Calculated properties

r²SCAN with half a core hole predicts that an O atom (neighbours Ga at 1.85 Å (which has 4 O), Zn at 1.91 Å (3 O), Zn at 2.06 Å (4 O), Zn at 2.08 Å (3 O); 3.04 Å from the defect) at an O vacancy (charge 0; the missing O was bonded to 1 Ga and 3 Zn; nearest metals Ga at 1.6 Å, Zn at 1.7 Å, Zn at 2.5 Å, Zn at 2.6 Å and Zn at 3.7 Å) in low-density amorphous InGaZnO4 (5.24 g/cm³) (convolved with a 1 eV broadening function, energies calibrated on the observed peak of ZnO) (remark: not checked against measurements; a learned potential made the glass) has a peak cross-section of the O K-edge absorption (1st of 4 peaks) of 0.62 Mb, a peak cross-section of the O K-edge absorption (2nd of 4 peaks) of 1.21 Mb, a peak cross-section of the O K-edge absorption (3rd of 4 peaks) of 1.27 Mb and a peak cross-section of the O K-edge absorption (4th of 4 peaks) of 0.55 Mb.